Simulation summary

We ran PBEsol on Lu2LiS3 [Immm] and found that its product of λ and the phonons' mean square energy is 144 meV² and its logarithmic mean energy of the phonons that couple is 16.0 meV. We ran PBEsol on Ag2Sr3O4Cl2 [I4/mmm] and found that its product of λ and the phonons' mean square energy is 372 meV² and its logarithmic mean energy of the phonons that couple is 29.4 meV. When TlLa3O [Pm-3m] is calculated with PBEsol, the product of λ and the phonons' mean square energy is 103 meV² and the logarithmic mean energy of the phonons that couple is 12.2 meV. When CaCu5-type Pt5Sr is calculated with PBEsol, the product of λ and the phonons' mean square energy is 46 meV² and the logarithmic mean energy of the phonons that couple is 10.5 meV. We ran PBEsol on ThSe [Fm-3m] and found that its product of λ and the phonons' mean square energy is 38 meV² and its logarithmic mean energy of the phonons that couple is 6.0 meV. When HfTiGaC [P-3m1] is calculated with PBEsol, the product of λ and the phonons' mean square energy is 232 meV² and the logarithmic mean energy of the phonons that couple is 21.3 meV. When CaYH4 [P4/mmm] is calculated with PBEsol, the product of λ and the phonons' mean square energy is 1160 meV² and the logarithmic mean energy of the phonons that couple is 33.8 meV. When Pt5CdSb [P4/mmm] is calculated with PBEsol, the product of λ and the phonons' mean square energy is 34 meV² and the logarithmic mean energy of the phonons that couple is 10.1 meV. We ran PBEsol on Ru2NbSc [Fm-3m] and found that its product of λ and the phonons' mean square energy is 38 meV² and its logarithmic mean energy of the phonons that couple is 21.8 meV. When GaY3N [Pm-3m] is calculated with PBEsol, the product of λ and the phonons' mean square energy is 176 meV² and the logarithmic mean energy of the phonons that couple is 19.5 meV. When AlLaBr [P-3m1] is calculated with PBEsol, the product of λ and the phonons' mean square energy is 111 meV² and the logarithmic mean energy of the phonons that couple is 15.8 meV. We ran PBEsol on Al2Au2Th [P4/nmm] and found that its product of λ and the phonons' mean square energy is 95 meV² and its logarithmic mean energy of the phonons that couple is 10.8 meV. We ran PBEsol on Ga4Sr [I4/mmm] and found that its product of λ and the phonons' mean square energy is 72 meV² and its logarithmic mean energy of the phonons that couple is 11.4 meV.